Computed values

- (10-10)-oriented trigonal PdRhTe$_2$ surface in P-3m1, No. 164: r²SCAN work function Φ 4.87 eV
- (010)-oriented orthorhombic Ti$_2$Co$_2$GeTe surface in Pmc2$_1$, No. 26: r²SCAN work function Φ 3.76 eV
- (10-18)-oriented hexagonal La$_5$InN$_4$ surface in P6$_3$/mmc, No. 194: r²SCAN work function Φ 2.33 eV
- YHf2 in P6/mmm, (11-21) surface: r²SCAN work function Φ 3.37 eV
- BaW24Al6B24 in P-42m, (001) surface: r²SCAN work function Φ 1.76 eV
- (103)-oriented tetragonal ZrCuGe$_2$ surface in P4/nmm, No. 129: r²SCAN work function Φ 4.40 eV
- (10-12)-oriented C14 CeOs$_2$ surface: r²SCAN work function Φ 3.29 eV
- AgAu2 in P-3m1, (01-12) surface: r²SCAN work function Φ 4.78 eV
- HfZr2S in P42/n, (121) surface: r²SCAN work function Φ 3.42 eV
- (101)-oriented tetragonal TiTaAl$_2$ surface in I4/mmm, No. 139: r²SCAN work function Φ 3.77 eV
- (112)-oriented tetragonal TiAl$_2$Si surface in I4/mmm, No. 139: r²SCAN work function Φ 4.26 eV
- (102)-oriented orthorhombic PdSn surface: r²SCAN work function Φ 4.40 eV